formula & system & functional & remark & log10 of the net rate per site in s⁻¹, ignoring competing reactions (150 °C) & log10 of the net rate per site in s⁻¹, ignoring competing reactions (250 °C) & log10 of the net rate per site in s⁻¹, ignoring competing reactions (350 °C) \\
\hline
amorphous SiO2 with 4.1 OH per nm² & reaction O-H* + RuO4 → O-RuO3(OH)* at a full inhibitor layer of butanoic acid (bound by nPrCOOH + OH* → C4H7O2* + H2O; 3.4 per nm²), less one molecule per cell,, 1.45 nm² cell, gas at 10 Pa & transition-state theory on HSE06-D3(BJ)//r2SCAN+rVV10 & not checked against measurements; its electronic state is in doubt; one patch of a glass that a learned potential made; the product can fall back, so it assumes a further step that takes 1 s; the slab has a lower form; with estimated vibrations & -21.9 & -20.0 & -18.7 \\